Computed values

compound & case & method & remark & result \\
\hline
bare Cu(110) & Cl atom (in Cl4Mo; bonded to Mo, and to 2 Cu of the surface; one of 2 alike) of the adsorbed product of the step MoCl5 → MoCl4* + Cl*, coverage 0.93 per nm² & r2SCAN ΔSCF on r2SCAN+rVV10 geometries & not checked against measurements; the product may have lower forms & core-level Cl 2p3/2 binding-energy shift (relative to Cl bonded to H in gaseous HCl, after adding the adsorbate-free surface's work function) -4.08 eV; initial-state part of the Cl 2p3/2 shift (relative to Cl bonded to H in gaseous HCl, after adding the adsorbate-free surface's work function) 0.04 eV; final-state (screening) part of the Cl 2p3/2 shift (relative to Cl bonded to H in gaseous HCl, after adding the adsorbate-free surface's work function) -4.12 eV \\
aminated m-HfO2(001) (3.8 μ-NH2 nm⁻², 3.8 μ-OH nm⁻²) & Cl atom (bonded to Cl; accepting an H bond from N) of intact adsorbed Cl2, coverage 0.95 per nm² & PBEsol ΔSCF on r2SCAN+rVV10 geometries & not checked against measurements; the surface is metastable, as it has a lower form; at best metastable, as a reacted form is lower; a bond of the surface opens & core-level Cl 2p3/2 binding-energy shift (relative to Cl bonded to Cl in gaseous Cl2) -5.87 eV \\
pristine palladium (111) substrate & Cl atom (bonded to 3 Pd of the surface) of reacted SiCl4 (split into Cl3Si (on Pd) and Cl (on Pd)), coverage 0.95 per nm² & RPBE ΔSCF on r2SCAN+rVV10 geometries & not checked against measurements; other products may be lower & core-level Cl 2p3/2 binding-energy shift (relative to Cl bonded to Si in gaseous SiCl4, after adding the adsorbate-free surface's work function) -3.43 eV \\
pristine aluminum (111) substrate & Cl atom (bonded to Al of the surface) of the adsorbed product of the step SiCl4 → SiCl3* + Cl*, coverage 0.91 per nm² & RPBE ΔSCF on r2SCAN+rVV10 geometries & not checked against measurements; the product may have lower forms & core-level Cl 2p3/2 binding-energy shift (relative to Cl bonded to Si in gaseous SiCl4, after adding the adsorbate-free surface's work function) -4.59 eV \\
clean (0001) surface of β-Si3N4 & Cl atom (in Cl3Si; bonded to Si; one of 3 alike) of the adsorbed product of the step SiCl3* → SiCl2* + Cl* (earlier: Si2Cl6 dissociates at its bond to SiCl3; SiCl3 = trichlorosilyl), coverage 0.67 per nm² & HSE06 ΔSCF on r2SCAN+rVV10 geometries & not checked against measurements; the surface is metastable, as it has a lower form; the product may have lower forms & core-level Cl 2p3/2 binding-energy shift (relative to Cl bonded to Si in gaseous Si2Cl6) -1.91 eV \\
bare NiAl(110) surface & Cl atom (bonded to W, and to Al of the surface; Cl-W 2.73 Å, Cl-surface Al 2.26 Å; one of 2 alike) of intact adsorbed WCl6, coverage 1.08 per nm² & RPBE ΔSCF on r2SCAN+rVV10 geometries & not checked against measurements; partly dissociated, with a bond stretched by over 18%; may be in another magnetic state; at best metastable, as a reacted form is lower & core-level Cl 2p3/2 binding-energy shift (relative to Cl bonded to W in gaseous WCl6, after adding the adsorbate-free surface's work function) -2.68 eV \\
ZnO(0001) (wurtzite, hydroxylated, 5.6 bridging OH/nm²) & Cl atom (in Cl4Ta; bonded to Ta, and to Zn of the surface) of reacted TaCl5 (split into Cl4Ta (on O and Zn) and Cl (on Zn)), coverage 0.92 per nm² & r2SCAN ΔSCF on r2SCAN+rVV10 geometries & not checked against measurements; the slab has an unscreened polarization field; other products may be lower & core-level Cl 2p3/2 binding-energy shift (relative to Cl bonded to Ta in gaseous TaCl5, a mean over 5 such atoms) -4.17 eV; initial-state part of the Cl 2p3/2 shift (relative to Cl bonded to Ta in gaseous TaCl5, a mean over 5 such atoms) -3.05 eV; final-state (screening) part of the Cl 2p3/2 shift (relative to Cl bonded to Ta in gaseous TaCl5, a mean over 5 such atoms) -1.12 eV \\
pristine rhodium (111) substrate & Cl atom (bonded to W, and to Rh of the surface) of intact adsorbed WOCl4, coverage 1.01 per nm² & PBEsol ΔSCF on r2SCAN+rVV10 geometries & not checked against measurements; partly dissociated, with a bond stretched by over 18%; at best metastable, as a reacted form is lower & core-level Cl 2p3/2 binding-energy shift (relative to Cl bonded to W in gaseous WOCl4, after adding the adsorbate-free surface's work function) -1.76 eV \\
uncovered (111) face of CoSi2 with a terminal silicon–cobalt–silicon trilayer & Cl atom (bonded to Ta; Cl-Ta 2.28 Å; one of 2 alike) of intact adsorbed TaCl5, coverage 0.91 per nm² & PBEsol ΔSCF on r2SCAN+rVV10 geometries & not checked against measurements; at best metastable, as a reacted form is lower & core-level Cl 2p3/2 binding-energy shift (relative to Cl bonded to Ta in gaseous TaCl5, a mean over 5 such atoms, after adding the adsorbate-free surface's work function) -2.25 eV \\
bare amorphous Al2O3 & Cl atom (in ClH2Si; bonded to Si) of reacted SiH2Cl2 (split into ClH2Si (on O) and Cl (on Al)), coverage 0.90 per nm² & HSE06 ΔSCF on r2SCAN+rVV10 geometries & not checked against measurements; one small patch, and a learned potential made the glass; other products may be lower & core-level Cl 2p3/2 binding-energy shift (relative to Cl bonded to Si in gaseous SiH2Cl2) -0.49 eV \\
bare (001) surface of C54-TiSi2 & Cl atom (bonded to Ta) of intact adsorbed TaCl5, coverage 0.64 per nm² & PBEsol ΔSCF on r2SCAN+rVV10 geometries & not checked against measurements; the thin slab distorts; the surface is metastable, as it has a lower form; at best metastable, as a reacted form is lower; a charge-transfer final state, so the main line may lie higher & core-level Cl 2p3/2 binding-energy shift (relative to Cl bonded to Ta in gaseous TaCl5, a mean over 5 such atoms, after adding the adsorbate-free surface's work function) -4.62 eV \\
clean (101)-oriented anatase-type TiO2 surface & Cl atom (bonded to Al, and to Ti of the surface; one of 2 alike) of intact adsorbed AlCl3, coverage 0.86 per nm² & HSE06 ΔSCF on r2SCAN+rVV10 geometries & not checked against measurements & core-level Cl 2p3/2 binding-energy shift (relative to Cl bonded to Al in gaseous AlCl3) -1.90 eV \\
bare Si(111) reconstructed 2×2 with adatoms and rest atoms & Cl atom (bonded to Si of the surface) of reacted MoO2Cl2 (split into ClMoO2 (on Si) and Cl (on Si)), coverage 0.65 per nm² & PBEsol ΔSCF on r2SCAN+rVV10 geometries & not checked against measurements; the real surface's full reconstruction is left out; other products may be lower; less sure, as electrons probably drifted into a level that the hole pulls down & core-level Cl 2p3/2 binding-energy shift (relative to Cl bonded to Mo in gaseous MoO2Cl2) -2.75 eV \\
bare Ge(100) in the p(2×2) buckled-dimer reconstruction & Cl atom (in Cl3Ti; bonded to Ti; Cl-Ti 2.19 Å) of the adsorbed product of the step TiCl4 → TiCl3* + Cl*, coverage 0.78 per nm² & HSE06 ΔSCF on r2SCAN+rVV10 geometries & not checked against measurements; the product may have lower forms; less sure, as electrons probably drifted into a level that the hole pulls down & core-level Cl 2p3/2 binding-energy shift (relative to Cl bonded to Ti in gaseous TiCl4) -2.14 eV \\
AlN (10-10) face with all top aluminum sites singly occupied by NH2 and all top nitrogen sites singly occupied by hydrogen & Cl atom (in Cl3Ti; bonded to Ti; accepting 2 H bonds from N; one of 2 alike) of the adsorbed product of the step N-H* + TiCl4 → N-TiCl3* + HCl, coverage 1.08 per nm² & PBEsol ΔSCF on r2SCAN+rVV10 geometries & not checked against measurements; the product may have lower forms & core-level Cl 2p3/2 binding-energy shift (relative to Cl bonded to Ti in gaseous TiCl4) -3.89 eV \\
pristine tungsten (110) substrate & Cl atom (bonded to 3 W of the surface; one of 2 alike) of the adsorbed product of the step WCl4* → WCl3* + Cl* (earlier: WCl5 dissociates at its bond to Cl), coverage 0.88 per nm² & PBEsol ΔSCF on r2SCAN+rVV10 geometries & not checked against measurements; the product may have lower forms & core-level Cl 2p3/2 binding-energy shift (relative to Cl bonded to H in gaseous HCl, after adding the adsorbate-free surface's work function) -2.81 eV \\
a-Ta2O5 with OH coverage of 4.7 nm⁻² & Cl atom (in AlCl2; bonded to Al; accepting an H bond from O) of the adsorbed product of the step O-H* + AlCl3 → O-AlCl2* + HCl, coverage 0.79 per nm² & HSE06 ΔSCF on r2SCAN+rVV10 geometries & not checked against measurements; one small patch, and a learned potential made the glass; the surface is metastable, as it has a lower form; the product may have lower forms & core-level Cl 2p3/2 binding-energy shift (relative to Cl bonded to Al in gaseous AlCl3) -3.28 eV \\
pristine cobalt (0001) substrate & Cl atom (in Cl4Ta; bonded to Ta, and to Co of the surface; one of 2 alike) of the adsorbed product of the step TaCl5 → TaCl4* + Cl*, coverage 1.19 per nm² & r2SCAN ΔSCF on r2SCAN+rVV10 geometries & not checked against measurements; the product may have lower forms & core-level Cl 2p3/2 binding-energy shift (relative to Cl bonded to Ta in gaseous TaCl5, a mean over 5 such atoms, after adding the adsorbate-free surface's work function) -2.20 eV; initial-state part of the Cl 2p3/2 shift (relative to Cl bonded to Ta in gaseous TaCl5, a mean over 5 such atoms, after adding the adsorbate-free surface's work function) 0.09 eV; final-state (screening) part of the Cl 2p3/2 shift (relative to Cl bonded to Ta in gaseous TaCl5, a mean over 5 such atoms, after adding the adsorbate-free surface's work function) -2.29 eV \\
bare TiN(100) & Cl atom (bonded to Sn, and to Ti of the surface; one of 4 alike) of intact adsorbed SnCl4, coverage 0.86 per nm² & RPBE ΔSCF on r2SCAN+rVV10 geometries & not checked against measurements & core-level Cl 2p3/2 binding-energy shift (relative to Cl bonded to Sn in gaseous SnCl4, after adding the adsorbate-free surface's work function) -4.65 eV \\
bare Pt(111) & Cl atom (bonded to 3 Pt of the surface) of reacted Si2Cl6 (split into Cl3Si (on Pt), Cl2Si (on Pt) and Cl (on Pt)), coverage 0.94 per nm² & PBEsol ΔSCF on r2SCAN+rVV10 geometries & not checked against measurements; other products may be lower & core-level Cl 2p3/2 binding-energy shift (relative to Cl bonded to Si in gaseous Si2Cl6, after adding the adsorbate-free surface's work function) -2.11 eV \\
(101) face of alpha-cristobalite SiO2 carrying 4.9 hydroxyls per square nanometre as single silanols & Cl atom (in Cl2HOV; bonded to V; one of 2 alike) of the adsorbed product of the step O-VCl3* + H2O + H2O → O-VCl2(OH)* + HCl + H2O (earlier: VCl4 binds at O-H and loses Cl as HCl), coverage 0.61 per nm² & HSE06 ΔSCF on r2SCAN+rVV10 geometries & not checked against measurements; the product may have lower forms & core-level Cl 2p3/2 binding-energy shift (relative to Cl bonded to H in gaseous HCl) -2.84 eV \\
pristine molybdenum (110) substrate & Cl atom (in Cl4Ta; bonded to Ta, and to 2 Mo of the surface; one of 2 alike) of the adsorbed product of the step TaCl5 → TaCl4* + Cl*, coverage 0.89 per nm² & RPBE ΔSCF on r2SCAN+rVV10 geometries & not checked against measurements; the product may have lower forms & core-level Cl 2p3/2 binding-energy shift (relative to Cl bonded to Ta in gaseous TaCl5, a mean over 5 such atoms, after adding the adsorbate-free surface's work function) -2.17 eV \\
a-InGaZnO4 with OH coverage of 6.9 nm⁻² & Cl atom (in ClH2OSi; bonded to Si; accepting an H bond from O) of the adsorbed product of the step O-SiHCl2* + H2O → O-SiHCl(OH)* + HCl (earlier: SiHCl3 binds at O-H and loses Cl as HCl), coverage 0.86 per nm² & r2SCAN ΔSCF on r2SCAN+rVV10 geometries & not checked against measurements; one small patch, and a learned potential made the glass; the surface is metastable, as it has a lower form; the product may have lower forms & core-level Cl 2p3/2 binding-energy shift (relative to Cl bonded to Si in gaseous SiHCl3) -2.18 eV; initial-state part of the Cl 2p3/2 shift (relative to Cl bonded to Si in gaseous SiHCl3) -0.83 eV; final-state (screening) part of the Cl 2p3/2 shift (relative to Cl bonded to Si in gaseous SiHCl3) -1.35 eV \\
bixbyite In2O3 exposing an adsorbate-free (111) plane & Cl atom (in ClF; bonded to F, and to O of the surface) of reacted ClF3 (split into ClF2 (on In and O) and F (on In)), coverage 0.56 per nm² & HSE06 ΔSCF on r2SCAN+rVV10 geometries & not checked against measurements; other products may be lower; less sure, as electrons probably drifted into a level that the hole pulls down & core-level Cl 2p3/2 binding-energy shift (relative to Cl bonded to 3 F in gaseous ClF3) -3.55 eV \\